Calculated properties

Within LDA, MoInN₂ in R-3m (remark: doubtful: it includes the strain energy of another functional's geometry) is found to have an E_f of -0.4 eV per atom.

BaTaP2 in R-3m was studied in PET-OMat-S (machine-learned potential), where its E_f equals -0.8 eV per atom.

Within LDA, ZnAgCuBr₄ in P1 (ordered P1 structure with 67% unlike-atom pairs) (remark: doubtful: it includes the strain energy of another functional's geometry) is found to have an E_f of -0.7 eV per atom.

Within r2SCAN, MnLa₂CdO₆ in R3 (ordered R3 structure with 43% unlike-atom pairs) is found to have an E_f of -2.7 eV per atom.